{"formula": "amorphous oxide with a metal composition of In:Ga:Zn = 3:2:1", "case": "In atom (bonded to 6 O at 2.10 to 2.41 Å), defect-free, quenched sample 3", "xc": "HSE06 on r²SCAN geometries", "remark": "such values missed their lab check, which had only other elements; a learned potential made the glass", "quadrupole coupling constant C_Q of ¹¹⁵In [MHz]": -142}